Task: estimate the DFT-LDA result for RuTi$_{2}$ (P$\bar{3}$m1).
Answer: mean density of states in a window of roughly ±0.2 eV centred on E$_{F}$ 1.475 states/eV per atom and maximum site-projected spin moment 0.000 μB

Task: estimate the r2SCAN meta-GGA result for Au$_{3}$In (Pm$\bar{3}$m).
Answer: mean density of states in a window of roughly ±0.2 eV centred on E$_{F}$ 0.298 states/eV per atom, average Fermi velocity 12.48 10⁵ m/s, G$_{Hill}$ 14.39 GPa, polycrystalline Young's modulus (Hill) 41.62 GPa, elastic constant C$_{11}$ 143.8 GPa and elastic constant C$_{12}$ 121.1 GPa

Task: estimate the r2SCAN+SOC result for C$_{3}$HfNbTa (Imm2) (lattice fixed to that of VHfTaC$_{3}$).
Answer: mean density of states in a window of roughly ±0.2 eV centred on E$_{F}$ 0.263 states/eV per atom

Task: estimate the r2SCAN meta-GGA result for BaO$_{6}$Pb$_{2}$Ru (R$\bar{3}$).
Answer: mean density of states in a window of roughly ±0.2 eV centred on E$_{F}$ 0.235 states/eV per atom, near-E$_{F}$ spin polarization 99.91 % and maximum site-projected spin moment 1.342 μB

Q: What does DFT-LDA give for GaNbZn$_{2}$ (P4/mmm)?
A: The mean density of states in a window of roughly ±0.2 eV centred on E$_{F}$ is 0.218 states/eV per atom and the average Fermi velocity is 7.318 10⁵ m/s.

Q: What does DFT-LDA give for GaNbRu$_{2}$ (Fm$\bar{3}$m) (lattice fixed to that of VRu$_{2}$Ga)?
A: The mean density of states in a window of roughly ±0.2 eV centred on E$_{F}$ is 0.091 states/eV per atom.

Q: What does r2SCAN meta-GGA give for Ga$_{2}$Sc (P6/mmm)?
A: The mean density of states in a window of roughly ±0.2 eV centred on E$_{F}$ is 0.368 states/eV per atom and the average Fermi velocity is 6.310 10⁵ m/s.

Q: What does r2SCAN meta-GGA give for In$_{3}$P$_{2}$ (R$\bar{3}$m)?
A: The mean density of states in a window of roughly ±0.2 eV centred on E$_{F}$ is 0.217 states/eV per atom.

Task: estimate the HSE12s result for GaGe$_{5}$ (P$\bar{6}$m2).
Answer: mean density of states in a window of roughly ±0.2 eV centred on E$_{F}$ 0.436 states/eV per atom

Task: estimate the PBEsol+SOC result for FeIr$_{4}$ (R$\bar{3}$m).
Answer: mean density of states in a window of roughly ±0.2 eV centred on E$_{F}$ 1.017 states/eV per atom, maximum site-projected spin moment 2.504 μB and maximum absolute m$_{orb}$ over all atomic sites 0.102 μB

Q: What does OFR2 give for Mn$_{3}$Ni$_{2}$ (P4/mmm) (remark: doubtful)?
A: The mean density of states in a window of roughly ±0.2 eV centred on E$_{F}$ is 0.637 states/eV per atom, the near-E$_{F}$ spin polarization is -5.00 % and the maximum site-projected spin moment is 3.582 μB.

Q: What does r2SCAN meta-GGA give for C$_{2}$InSiV$_{4}$ (P$\bar{6}$m2) (lattice fixed to that of V$_{4}$InGaC$_{2}$)?
A: The mean density of states in a window of roughly ±0.2 eV centred on E$_{F}$ is 0.607 states/eV per atom.

Q: What does HSE06 hybrid DFT give for AsS$_{4}$Sc$_{4}$ (I4/m)?
A: The mean density of states in a window of roughly ±0.2 eV centred on E$_{F}$ is 0.236 states/eV per atom.

Task: estimate the DFT (PBEsol) result for SrCuO2 (Cmcm) (+1.2% shear strain between [010] and [001]).
Answer: mean density of states in a window of roughly ±0.2 eV centred on E$_{F}$ 0.169 states/eV per atom, strain energy 0.466 meV atom⁻¹ and σ$_{shear}$ 0.887 GPa

Task: estimate the DFT (PBEsol) result for FeV$_{2}$ (Fmmm).
Answer: mean density of states in a window of roughly ±0.2 eV centred on E$_{F}$ 0.931 states/eV per atom, average Fermi velocity 3.664 10⁵ m/s, near-E$_{F}$ spin polarization 29.53 % and maximum site-projected spin moment 1.331 μB

Q: What does DFT (PBEsol) give for 4H-Ag (P63/mmc) (+2% biaxial strain in the (0001) plane, other dimensions held)?
A: The mean density of states in a window of roughly ±0.2 eV centred on E$_{F}$ is 0.279 states/eV per atom, the average Fermi velocity is 13.41 10⁵ m/s and the mean in-plane normal stress in the tension-positive convention is 4.692 GPa.

Task: estimate the SOGGA result for AlNb$_{3}$Ru$_{4}$ (Cmmm).
Answer: mean density of states in a window of roughly ±0.2 eV centred on E$_{F}$ 0.761 states/eV per atom

Q: What does vdW-DF3-opt2 give for BPt$_{2}$ (P6$_{3}$/mmc) (shear strain of +2.25% between the [0001] and [11$\bar{2}$0] directions)?
A: The mean density of states in a window of roughly ±0.2 eV centred on E$_{F}$ is 0.574 states/eV per atom, the strain energy is -0.205 meV atom⁻¹ and the σ$_{shear}$ is -0.089 GPa.

Q: What does HSE06 hybrid DFT give for AgCu2Ga (P4/mmm) (on the lattice of RhCu2Ga)?
A: The mean density of states in a window of roughly ±0.2 eV centred on E$_{F}$ is 0.214 states/eV per atom and the average Fermi velocity is 13.68 10⁵ m/s.

Q: What does DFT (PBEsol) give for MoSi2-type PdTi$_{2}$ (uniaxial [100] strain of -1.5%)?
A: The mean density of states in a window of roughly ±0.2 eV centred on E$_{F}$ is 0.642 states/eV per atom, the average Fermi velocity is 4.031 10⁵ m/s, the strain energy is 1.900 meV atom⁻¹ and the uniaxial tensile stress (negative in compression) is -2.314 GPa.

Task: estimate the DFT (PBEsol) result for AgCu2SbTe4 (I-42m) (-0.75% biaxial strain in the (110) plane).
Answer: mean density of states in a window of roughly ±0.2 eV centred on E$_{F}$ 0.266 states/eV per atom, strain energy 0.800 meV atom⁻¹ and mean in-plane normal stress in the tension-positive convention -0.616 GPa

Q: What does r2SCAN meta-GGA give for HfPt3Zr4N2 (Fmmm)?
A: The mean density of states in a window of roughly ±0.2 eV centred on E$_{F}$ is 0.779 states/eV per atom.

Q: What does r2SCAN meta-GGA give for Ag$_{3}$Ni$_{3}$Sn$_{2}$ (P$\bar{6}$m2)?
A: The mean density of states in a window of roughly ±0.2 eV centred on E$_{F}$ is 0.583 states/eV per atom.

Q: What does LAK give for Cu$_{2}$Ga$_{3}$La (P6/mmm)?
A: The mean density of states in a window of roughly ±0.2 eV centred on E$_{F}$ is 0.280 states/eV per atom.